Simulation summary

When Ge3Si3N8 (space group Cc) is calculated with GW (G0W0 from PBEsol), the calculated bandgap is 4.97 eV.
When the (100) facet of Ag-Al compound Ag2Al (space group P4/nmm) (8.6 Å film) is calculated with EAM (force field), the surface energy γ is 1.09 J/m^2.
When a neutral Ta vacancy in Ti2Ta2Co (space group I4/mmm) (25-atom cell) is calculated with BEEF-vdW, the electronic DOS in a window of about ±0.4 eV centered on the Fermi energy is 1.106 states/eV per atom, the spin polarization near the Fermi level is -0.89 %, the total magnetic moment per cell is 2.128 Bohr magnetons and the max. atomic spin moment ms is 0.723 Bohr magnetons.
When WPd3 (space group Fmmm) is calculated with LDA (VWN), the electronic DOS in a window of about ±0.4 eV centered on the Fermi energy is 0.664 states/eV per atom.
When the (010) surface of CuAlSeTe (space group Cc) (16.3 Å film) is calculated with HSE06, the surface energy γ is 0.38 J/m^2.
We ran SG4 on the (11-20) facet of nickel bismuth telluride NiBiTe (space group P3m1) (4.0 Å film) (remark: doubtful) and found that its electronic DOS in a window of about ±0.2 eV centered on the Fermi energy is 0.896 states/eV per atom.
When Sc6Se5S (space group C2/m) is calculated with r2SCAN, the electronic DOS in a window of about ±0.4 eV centered on the Fermi energy is 0.324 states/eV per atom.
When the titanium aluminum sulfide Ti8AlS9 (space group R3m) (far pair) is calculated with PET-OMat-S (machine-learned potential) (remark: doubtful: the cell, or its vacuum, may be too small for this result), the energy change ΔE on forming the pair from isolated defects is 0.051 eV.
When the (100) facet of neptunium iron germanide NpFe2Ge2 (space group I4/mmm) (4.0 Å film) is calculated with PBEsol+SOC (remark: doubtful), the electronic DOS in a window of about ±0.2 eV centered on the Fermi energy is 1.018 states/eV per atom, the max. atomic spin moment ms is 0.727 Bohr magnetons and the highest atom-resolved orbital moment mL in absolute value is 0.455 Bohr magnetons.
We ran HSE06 on substitutional Al on the Hg site in silver mercury indium sulfide AgHg2InS4 (space group I-42m) (1 in 8) and found that its calculated maximum bandgap in the neighbourhood of the Fermi energy is 0.994 eV and its calculated energy gap between occupied and unoccupied states is 0.000 eV.
When a neutral Si vacancy in SrAuSi (space group P3m1) (54-atom cell) is calculated with r2SCAN, the average displacement of first-nearest-neighbor atoms away from the defect site is 0.306 Å and the greatest distance moved by any host atom is 0.306 Å.
When a neutral B-site vacancy (site 1 of 2) in InAlB2N4 (space group Pm) (32-atom cell, from the pure elements) is calculated with LAK (remark: doubtful: it includes the strain energy of another functional's geometry), the ΔEf is 6.18 eV.
We ran PET-MAD-S 1.6 (machine-learned potential) on RbLiH2Br4 (space group I222) and found that its enthalpy of formation is -1.15 eV per atom.
We ran r2SCAN on substitutional Ag on the Pd site (4-fold site) in strontium platinum palladium silicide Sr2PtPd3Si4 (space group C222) (1 in 9) and found that its electronic DOS in a window of about ±0.4 eV centered on the Fermi energy is 0.437 states/eV per atom.
We ran LDA (VWN) on the (11-20) facet of Sc-Au-Cu-Ga compound Sc4Au2CuGa (space group R-3m) (11.7 Å film) (remark: doubtful: it includes the strain energy of another functional's geometry) and found that its surface energy γ is 1.41 J/m^2.
We ran BEEF-vdW on the (100) facet of barium aluminum telluride BaAl2Te4 (space group P4/nbm) (8.4 Å film) (remark: doubtful: it includes the strain energy of another functional's geometry) and found that its surface energy γ is 0.23 J/m^2.
We ran PBEsol on Ni substituting for Ag in Mg4Pt2Ag (space group R-3m) (1 in 4) and found that its substitution energy is 0.48 eV.
We ran PBEsol on a neutral Pt-site vacancy (site 2 of 5) in Ta-V-Pt compound TaVPt14 (space group P4/mmm) (32-atom cell, from the pure elements) and found that its ΔEf is 0.77 eV.
When the Nb3CN2(001) surface (space group Immm) (18.8 Å film) is calculated with PBEsol, the calculated bandgap is 0.00 eV.
We ran r2SCAN+SOC on the (010) facet of Zr-Pt-Ga compound Zr2Pt2Ga (space group C2/c) (11.2 Å film) and found that its work function Φ is 3.77 eV.
We ran PBEsol on a neutral Ti vacancy (site 2 of 3) in ZrTi5C6 (space group C2/m) (36-atom cell) and found that its electronic DOS in a window of about ±0.4 eV centered on the Fermi energy is 0.253 states/eV per atom.
When BaCaAsP (space group P3m1) is calculated with BEEF-vdW, the cell volume per atom is 30.9 A^3/atom.
We ran rVV10 on a freestanding sheet of Sn2HfSiO6 (space group R3) (4 layers) and found that its energy of cleavage is 0.36 J/m^2.
When the (001) facet of Au-Ag-In compound Au6Ag5In (space group Immm) (12.2 Å film) is calculated with r2SCAN, the work function Φ is 4.52 eV.